First-principles data

With optB88-vdW, we obtain for orthorhombic GaH3 (gallium hydride) (Immm, #71) a DOS near E_F (about ±0.2 eV) of 0.188 states/eV per atom and a mean Fermi velocity ⟨v_F⟩ of 4.495 10⁵ m/s.
Calculations on CoPtSe4 (P2/m) (+3% uniaxial strain along [010], other dimensions held) with SG4 yield a DOS near E_F (about ±0.2 eV) of 0.341 states/eV per atom.
With HSE06, we obtain for SrGa2Bi (P4/mmm) a DOS near E_F (about ±0.2 eV) of 0.453 states/eV per atom.
With r²SCAN, we obtain for TiNbCu2 (P4/mmm) (on the lattice of TiNbZn2) a DOS near E_F (about ±0.2 eV) of 1.095 states/eV per atom, a mean Fermi velocity ⟨v_F⟩ of 3.689 10⁵ m/s, an unscreened plasma energy averaged over polarisation directions of 5.836 eV, a free-carrier plasma energy in the ab plane of 6.189 eV, a c-axis Drude plasma frequency of 5.056 eV and a direction-averaged ρλ of 6.486 10⁻¹⁶ Ω m².